{"formula": "reaction RhCp(CO)2* + O* → Rh(CO)2* + cyclo[CH(O)CHCHCHCH]* on Rh(211)", "xc": "harmonic transition-state theory on r2SCAN+rVV10//rev-vdW-DF2", "remark": "the same calculation in rev-vdW-DF2 missed its lab check on barriers; a bond is so stretched that an adsorbate may be little more than its pieces; the barrier may be far too high, as the path may not begin at the reactant's lowest pose; the slab's lower magnetic state isn't used", "200 °C forward rate constant per site at unit coverages, log10(k/s⁻¹)": -7.9, "300 °C forward rate constant per site at unit coverages, log10(k/s⁻¹)": -4.3, "400 °C forward rate constant per site at unit coverages, log10(k/s⁻¹)": -1.7}